crystal	symmetry	method	bulk modulus [GPa]	measured
ZnHfO3	C2/m, #12	SevenNet-l3i5+D3(BJ) (machine-learned potential)	128	-
ordered GaP0.6As0.4	R3m, #160	MACE-MPA-0 (machine-learned potential)	76	-
Ti2N2O	Cmc21	MACE-MPA-0+D3(BJ) (machine-learned potential)	30	-
In5Ga2N7	R3m	GFN1-xTB (tight binding)	82	-
Cu4Mn2SnPtS8	Amm2, #38	MACE-MPA-0 (machine-learned potential)	69	-
TaNbGa6	C2/m	PET-MAD-S 1.6 (machine-learned potential)	113	-
ordered HgTe0.5Se0.5	P-4m2, #115	GGA-PBEsol	46	-
Nb3VC2N2	P-6m2, #187	PET-MAD-S 1.6 (machine-learned potential)	221	-
Cu5AuSn2	Amm2	GGA-PBE	102	-
MgSn3O4	Amm2	PBEsol+D3	42	-
ordered ZnSnAs1.5P0.5	C2, #5	MACE-MPA-0+D3(BJ) (machine-learned potential)	72	-
GaAl5As3P3	Pmm2, #25	GFN1-xTB (tight binding)	68	-
VMoGe4	P2_1/m, #11	PET-OMat-S (machine-learned potential)	139	-
Mg2TiGeO6	R3, #146	rigid-ion Morse (force field)	175	-
cubic BAs	F-43m	AM05	140	bulk modulus = 148 GPa (cubic)
PtFeCoNi5	Immm, #71	PET-OMat-S (machine-learned potential)	196	-